Computed values

Compound; Symmetry; Functional; Formation energy per atom [eV/atom]
GaCo₄; R-3m, No. 166; DFT (r2SCAN); -0.06
MoAu₄O₄; P2₁/c, No. 14; DFT (r2SCAN); -0.88
AlRu₄Si₃; I4/mmm, No. 139; DFT (r2SCAN); -0.73
Cr₅Ge; C2/m, No. 12; DFT (r2SCAN); 0.02